Calculations on Zn6Fe23O40 [Cm] with r²SCAN+U yield a volume of 10.9 Å³/atom. With r²SCAN+U, we obtain for BaMnTaO$_5$ [Pbam, #55] a net moment of 0.00 μB/atom. Calculations on YbMnSiO$_5$ [P-1, #2] with HSE06 yield a calculated band gap of 2.29 eV. With DD-RSH-CAM with spin-orbit coupling, we obtain for Cs$_2$Mg$_2$Be$_3$F$_{12}$ [P2$_1$3, #198] a calculated band gap of 14.23 eV. Calculations on the (10-17) surface of Sc3B4C [R-3m] with r2SCAN yield a work function of 3.32 eV. Calculations on Cu$_2$MnSiO$_4$ [I-42m, #121] with r²SCAN+U (remark: the magnetic order is undecided) yield a largest atomic moment of 4.10 μB, a magnetisation of 0.63 T and a lead of parallel spins over the best other order of 0.0 meV per magnetic atom. Calculations on Ga$_5$C$_4$ [C2, #5] with r2SCAN yield a density of 4.87 g/cm³, an energy above competing phases of 39 meV/atom, a cohesive energy of 4.92 eV/atom and a states at Fermi level of 0.12 per eV per atom. Calculations on Fe2Pd3CuAl6 [Immm] with r2SCAN yield a shear modulus of 69 GPa and a Young's modulus of 179 GPa. With r2SCAN, we obtain for Co$_9$S$_8$ [Fm-3m, #225] (remark: the magnetic order is undecided) a net moment of 0.00 μB/atom. With r²SCAN+rVV10, we obtain for AgSi$_3$As$_5$ [P2$_1$/m, #11] an energy of formation of -0.01 eV/atom. With r2SCAN, we obtain for AgScMoO$_5$ [P2$_1$/c, #14] a volume of 13.8 Å³/atom. With r²SCAN+DMFT at 600 K with a fixed double counting, we obtain for K$_3$Ti$_4$(CN$_2$)$_8$ [P-3m1, #164] (double counting: fixed, bands: r2scan, kelvin: 600) a magnetic ions' share of the states at the poorer edge of the gap by DMFT, taken as 0 if there is no gap or a wide band sets it of 0.00 %. With r2SCAN, we obtain for the (11-21) YFe$_3$Co$_2$ surface [P6/mmm, #191] a work function of 3.88 eV. Calculations on Sc$_3$MoN$_4$ [C2, #5] with r2SCAN yield a shear modulus of 155 GPa and a Young's modulus of 380 GPa. Calculations on MgMn$_2$F$_6$ [P4$_2$/mnm, #136] with r²SCAN+U yield a largest atomic moment of 4.26 μB, a magnetisation of 0.00 T and a lead of parallel spins over the best other order of -7 meV per magnetic atom. Calculations on RuRhInSb$_4$ [Cc, #9] with r²SCAN+rVV10 yield a volume of 23.4 Å³/atom. Calculations on Ta$_2$Mn$_3$Co [R-3m, #166] with r2SCAN yield an energy of formation of -0.11 eV/atom. With r2SCAN, we obtain for V$_4$ZnSi$_3$ [I4/mcm, #140] a calculated band gap of 0.00 eV. Calculations on the (041) surface of CoPd [Cmcm] with r2SCAN yield a work function of 4.71 eV. With r²SCAN+U+rVV10, we obtain for CoWO₇Se [No. 4] a density of 5.29 g/cm³ and an energy above competing phases of 116 meV/atom. With derived from the RPA on a second structure type (on r²SCAN's orbitals), we obtain for ZrAuTl [F-43m, #216] (type: ZrBeSi) an absolute RPA energy difference from the ZrBeSi-type form of 12 meV per atom. With r2SCAN, we obtain for InRhTiO$_5$ [P1, #1] a calculated least direct gap of 1.87 eV. Calculations on the (021) surface of Cr2GeN [Cmcm] with r2SCAN yield a surface energy of 1.14 J/m2. With r2SCAN, we obtain for RuNb$_2$O$_5$ [P-1, #2] a net moment of 0.00 μB/atom.